We ran r2SCAN+U on Tutton salt Tl2Co(SeO4)2·6H2O and found that its net magnetization is 0.10 μB/atom. We ran r²SCAN on Sc2Ir5GeSi2 in P4/mbm and found that its EFG V_zz (Sc) is 3.13 ×10²¹ V/m², its scandium electric field gradient (EFG) asymmetry parameter is 0.14, its magnitude of the Sc quadrupole coupling constant is 16.6 MHz, its highest Sc NQR frequency is 3.56 MHz, its EFG V_zz (Ge) is -0.64 ×10²¹ V/m² and its germanium electric field gradient (EFG) asymmetry parameter is 0.00. We ran r2SCAN+rVV10 on C8H18Cl2N2O2Zn in P-1 and found that its volume per atom is 9.1 Å3/atom. When Co3P6O20 in C2221 is calculated with r2SCAN+U, the electron occupation of the 3d subshell per cobalt atom is 6.7, the centre of gravity of the occupied Co 3d states with respect to the top of the valence band is -4.96 eV, the electron occupation of the 3p subshell per phosphorus atom is 1.1, the centre of gravity of the occupied P 3p states with respect to the top of the valence band is -5.46 eV, the electron occupation of the 2p subshell per oxygen atom is 5.0 and the centre of gravity of the occupied O 2p states with respect to the top of the valence band is -3.00 eV. When Mg3CrRh4 in P4/mmm is calculated with r²SCAN, the net magnetization is 0.00 μB/atom. We ran r²SCAN on Sc5Ni4Pd in P4/mmm and found that its EFG V_zz (Pd) is -0.81 ×10²¹ V/m², its palladium electric field gradient (EFG) asymmetry parameter is 0.00, its magnitude of the Pd quadrupole coupling constant is 12.9 MHz and its highest Pd NQR frequency is 3.87 MHz. When GdPaMn4Si4 in P4/mmm is calculated with r²SCAN, the electron occupation of the 5f subshell per protactinium atom is 1.6, the occupied Pa 5f band centre relative to E_F is -1.14 eV, the electron occupation of the 3d subshell per manganese atom is 5.7, the occupied Mn 3d band centre relative to E_F is -2.84 eV, the electron occupation of the 3p subshell per silicon atom is 3.1 and the occupied Si 3p band centre relative to E_F is -3.32 eV. When V2WRh9 in R-3m is calculated with r²SCAN, the total DOS at the Fermi energy calculated with SOC is 0.57 per eV per atom and the cohesion energy calculated with SO coupling is 5.72 eV/atom.